LaSi₂ (No. 141), point defect Siᵢ by PBEsol + defect scattering theory (remark: not checked against measurements) => residual resistivity in the dilute limit (averaged over directions) 21.0 μΩ cm per at.%
free-standing rutile (P42/mnm) TiO₂(100) slab with 6 cation layers, 2×2 supercell, 2 × (O adsorbed as peroxide) per 54 Å² cell on each surface by r2SCAN+rVV10 (remark: not checked against measurements) => polar displacement of the cations relative to the anions in the film's middle (in-plane magnitude) 0.076 Å, polar displacement of the cations relative to the anions in the film's middle (out-of-plane magnitude) 0.000 Å
Cu₂O(100) slab with 5.6 bridge-bonded OH per nm² (native Cu oxide model), reaction [C5H7O2]* + Hf(NMe2)4 → NMe2* + [C5H7O2]Hf(NMe2)3* (Hf(NMe2)4 = tetrakis(dimethylamido)hafnium) at a full inhibitor layer of acetylacetone (enol) (bound by Hacac + OH* → C5H7O2* + H2O; 2.8 per nm²), 1.43 nm² supercell by rev-vdW-DF2//r2SCAN+rVV10 (remark: not checked against measurements; from a constrained structure, not a true saddle) => transition-state energy (relative to the separated reactants) 1.34 eV, activation barrier (from the adsorbed state) 1.85 eV
atomic Cl adsorbed on Si(111), with one CH3 on each top Si atom, coverage of 0.87 nm⁻² by HSE06-D3//r2SCAN+rVV10 (remark: not checked against measurements; the program warned about an electronic state; the gap nearly closes, so it's sensitive to the cell and method) => adsorption energy (negative if bound) -0.72 eV, adsorption energy (against half a free Cl2 molecule) 0.60 eV